DFT results

Calculations on ScGaAl2 (space group P4/mmm) (wavelength: 633, thickness: 10) with DFT-PBE yield a smallest principal plasma frequency ħω_p of 5.82 eV, a reflectance at 633 nm of 67 %, a −ε′/ε″ (633 nm) of 0.00, a color coordinate L* of 87, a red–green coordinate a* of -3 and a b* (yellowness/blueness) of 3.